{"compound": "H/Si(110) (initially one H atop each surface Si) with 7.2 × 10¹⁴ cm⁻² of the H replaced by F", "system": "recoil ejection of SiF from the surface, individual trajectory after a 8.874 eV surface-normal kick toward the vacuum on SiF as a whole, linked to the slab by 3 Si–Si bonds, its Si located 1.33 Å below the uppermost atom, 1.25 nm² cell at 0 K", "method": "r2SCAN molecular dynamics", "atomic-sphere magnetic moment of the SiF group at t = 115.29 fs [μB]": 0.17, "atomic-sphere magnetic moment of the SiF group at t = 155.79 fs [μB]": 0.29}